Simulation summary

compound, symmetry, case, theory, remark, result
Hf₂AlRu₃, P-3m1, -, DFT-PBEsol, -, ωp ∥ c 4.822 eV; directionally averaged resistivity–mean free path product 15.94 10⁻¹⁶ Ω m²; (ρλ)_ab 18.71 10⁻¹⁶ Ω m²; c-axis resistivity scaling figure of merit (ρ0λ) 12.31 10⁻¹⁶ Ω m²; mixing enthalpy with respect to Pm-3m HfRu and Pm-3m AlRu -35.46 meV atom⁻¹; polycrystalline Poisson's ratio ν (Hill average) 0.299
TaGa₂Al, -, "(100)-oriented film, approximately 8 Å thick, with Tl on the outermost Al sites", optB86b-vdW, -, work function Φ 4.5 eV
GaAl₅, C2/m, "(100) slab, 18.1 Å slab", DFT-PBE, "doubtful: the k-mesh, or the interpolation on it, may be too coarse", N(E) within ~0.2 eV of EF 0.441 states/eV per atom
In₂GaAlO₆, P-6m2, "neutral O vacancy (V(O)) (next to 1 Al), 30-atom cell, μi = μi(pure element)", DFT-PBE, doubtful: it includes the strain energy of another functional's geometry, energy of formation 4.3 eV